Simulation summary

Rb3CmF8 (I4/mmm) was studied in r2SCAN, where its electric field gradient V_zz at F equals 12.7 ×10²¹ V/m² and its η_Q(F) equals 0.10. Within r2SCAN, Ge2Pd2PtRh (Pmc2_1, #26) is found to have an Im ε_inter at ħω = 3 eV of 15 and an Im ε_inter at ħω = 5 eV of 8.4. Within r²SCAN+rVV10, AcCeNa2S4 (P2/m, #10) is found to have a density-of-states mass of conduction electrons of 7.2 m_e, a conduction band effective density of states N_c at 300 K of 4.8e+20 per cm³, an energy offset of the next same-spin conduction band of 0.02 eV, an energy distance to the bottom of the conduction band of opposite spin of 0.13 eV, a DOS effective mass m*_DOS (holes) of 16 m_e and a valence band effective density of states N_v at 300 K of 1.6e+21 per cm³. F6LiNa2Sc (P2_1/c, #14) was studied in r2SCAN, where its Li quadrupolar coupling constant C_Q (absolute value) equals 0.023 MHz, its highest ν_NQR(Li) equals 0.012 MHz, its electric field gradient V_zz at Sc equals 0.70 ×10²¹ V/m², its η_Q(Sc) equals 0.54, its Sc quadrupolar coupling constant C_Q (absolute value) equals 3.72 MHz and its highest ν_NQR(Sc) equals 0.773 MHz. EuGe3Ni (I4mm, #107) was studied in r2SCAN, where its electric field gradient V_zz at Eu equals 1.13 ×10²¹ V/m², its η_Q(Eu) equals 0.00, its Eu quadrupolar coupling constant C_Q (absolute value) equals 24.6 MHz, its highest ν_NQR(Eu) equals 7.39 MHz, its electric field gradient V_zz at Ni equals -1.69 ×10²¹ V/m² and its η_Q(Ni) equals 0.00. Ga4GeSb2Te (I-42m) was studied in r²SCAN+rVV10, where its K/μ equals 1.63, its longitudinal sound velocity v_L equals 4.28 km/s, its shear wave velocity equals 2.49 km/s, its average sound speed v_avg equals 2.76 km/s, its Debye temperature equals 273 K and its minimum lattice thermal conductivity equals 0.57 W/(m·K). CdZnSeS (R3m) was studied in r²SCAN shifted to the HSE06 gap, where its long-wavelength refractive index equals 2.41, its high-frequency dielectric constant equals 5.82, its index of refraction at 589 nm equals 2.59, its Δn(λ → ∞) equals 0.051, its refractive-index anisotropy at 589 nm equals 0.158 and its photon energy hν at the 1 per micron onset of direct absorption equals 1.69 eV. AuCaZn2 (Cmcm, #63) was studied in r2SCAN, where its G equals 23.3 GPa, its Young's modulus equals 63.0 GPa, its transverse contraction ratio equals 0.35, its ρ_calc equals 7.87 g/cm3, its bulk modulus equals 69.5 GPa and its elastic anisotropy (universal index) equals 0.67.